Calculated properties

orthorhombic NpSi (Pnma, orthorhombic) by DFT-r2SCAN => magnetisation 1.20 T, spin polarisation at Fermi level 4 %
trigonal Ba₃BiO₉Zr₂ (P3̄m1, trigonal) by DFT-r2SCAN => magnetisation 0.050 T, spin polarisation at Fermi level 10 %